Simulation summary

We ran DFT (r2SCAN) on Fe substituting for Pt in BaMgPt2Al (I-4m2) (1 in 10) and found that its a-axis length is 4.338 Å, its length of lattice vector c is 11.61 Å, its mean distance between the dopant and its 5 nearest neighbours is 2.726 Å and its atomic volume change ΔΩ/Ω_0 is 0.456 %.